## open-framework silicon (Si24) (space group Cmcm), substitutional Cl atom (site 1 of 3), 1 in 60
r2SCAN meta-GGA results
ΔE_sub: 2.0 eV

## alpha-dipotassium ditelluride, Rb-for-K substitution (site 1 of 2), 1 in 18
r2SCAN meta-GGA results
ΔE_sub: 0.0 eV